DFT results

| Compound | Space group | Case | Method | Remark | Result |
|---|---|---|---|---|---|
| sinoite (disilicon dinitride oxide) | - | tungsten-for-silicon substitution (W_Si) | r²SCAN with HSE06 band edges | such peaks were too low in GaN | emission maximum assuming radiative electron capture by a center of charge +1 2.60 eV |
| 2H-molybdenum(IV) sulfide | P63/mmc | antimony-for-molybdenum substitution (Sb_Mo) | r²SCAN+rVV10 with HSE06 band edges | such peaks were too low in GaN; this method missed its lab check on levels | emission maximum assuming radiative electron capture by a center of charge 0 1.10 eV |
| monoclinic hafnium dioxide | - | boron interstitial defect (B_i) | r²SCAN with HSE06 band edges | a lower state may be missing; such peaks were too low in GaN | vertical emission energy for radiative hole capture by the -1 state 3.24 eV |
| ferroelectric LiNbO3 | R3c | Ni on Li's site | r²SCAN with HSE06 band edges | such peaks were too low in GaN; this method missed its lab check on levels | emission maximum assuming radiative electron capture by a center of charge +3 2.22 eV |
| YAG (yttrium aluminium garnet) | Ia-3d | nitrogen interstitial defect (N_i) | r²SCAN with HSE06 band edges | a lower state may be missing; such peaks were too low in GaN | vertical emission energy for radiative hole capture by the -1 state 2.07 eV |
| monoclinic ordered In0.125Al0.875N | Cm | silver-for-indium substitution (Ag_In), an ordered alloy | r²SCAN with HSE06 band edges + a polaron self-interaction correction | such peaks were too low in GaN | emission maximum assuming radiative electron capture by a center of charge -1 1.20 eV |
| HfZrO4 | Cmmm | Bi on Hf's site | r²SCAN with HSE06 band edges | such peaks were too low in GaN; this method missed its lab check on levels | emission maximum assuming radiative electron capture by a center of charge +1 2.14 eV |
| hexagonal lanthanum(III) oxide | - | lead-for-lanthanum substitution (Pb_La) | r²SCAN with HSE06 band edges | such peaks were too low in GaN; this method missed its lab check on levels | emission maximum assuming radiative electron capture by a center of charge +1 1.65 eV |
| trigonal yttrium oxide fluoride | - | tantalum-for-yttrium substitution (Ta_Y) | r²SCAN with HSE06 band edges | such peaks were too low in GaN | vertical emission energy for radiative hole capture by the +1 state 3.18 eV |
| zincblende Ge0.5Si0.5 | - | tantalum interstitial defect (Ta_i) | r²SCAN with HSE06 band edges | a lower state may be missing; such peaks were too low in GaN | emission maximum assuming radiative electron capture by a center of charge +1 0.47 eV |
| monoclinic gallia | - | iron interstitial defect (Fe_i) | r²SCAN with HSE06 band edges | a lower state may be missing; an unsure finite-size correction; such peaks were too low in GaN | vertical emission energy for radiative hole capture by the +2 state 1.06 eV |
| polar orthorhombic zirconium oxide | - | zinc interstitial defect (Zn_i) | r²SCAN with HSE06 band edges | a lower state may be missing; such peaks were too low in GaN | vertical emission energy for radiative hole capture by the 0 state 2.74 eV |